Simulation summary

Sc₃RhNi₂Sn₃ (10-10) surface (space group P-62m), slab thickness = 18.8 Å | DFT (r2SCAN) | E_vac − EF 3.8 eV
Y2Al3Si2 (space group C2/m), (001) surface, 12.9 Å film | r2SCAN+SOC | computed band gap 0.0 eV
MgIrAgIn (space group F-43m), (110) surface, 4.6 Å film | DFT (r2SCAN) | E_vac − EF 4.0 eV
Rb₂Zn₃O₄ (space group C2/c), neutral Zn self-interstitial (Znᵢ), 36-atom supercell | RS-DDH | computed maximum bandgap in the neighbourhood of the Fermi energy 3.779 eV | computed energy separation between the highest filled and lowest empty states 3.779 eV
K₂LaO₆I (space group Fm-3m), neutral vacant O site (VO), 40-atom supercell | N12 | computed maximum bandgap in the neighbourhood of the Fermi energy 1.540 eV | computed energy separation between the highest filled and lowest empty states 1.540 eV
BaBe₂N₂ (101) surface (space group I4/mcm), slab thickness = 4.7 Å | DFT (r2SCAN) | IP 2.8 eV
Mg4La2AuAg (space group Amm2), (110) surface, 9.9 Å film | PET-OMAD-S (machine-learned potential) | surface energy γ 0.9 J/m²
HfPt₂O₆ (10-11) surface (space group P-31m), slab thickness = 12.5 Å | DFT-PBEsol | IP 6.0 eV
Zr₆VGa₂ (10-10) surface (space group P-62m), slab thickness = 19.6 Å | vdW-DF3-opt2 | average DOS within approximately ±0.2 eV of the Fermi level 1.085 states/eV per atom
Ge₅SeS₅ (space group P1) | PET-OMat-S (machine-learned potential) | volume per atom 21 Å³ per atom
Ir₇Rh (space group Fm-3m) | hybrid DFT (HSE06) | average DOS within approximately ±0.4 eV of the Fermi level 0.735 states/eV per atom
Hf2Sn2S5Se3 (space group Pm), neutral Se vacancy (site 1 of 3), 24-atom cell | r2SCAN+D3(BJ) | computed maximum bandgap in the neighbourhood of the Fermi energy 0.743 eV | computed energy separation between the highest filled and lowest empty states 0.743 eV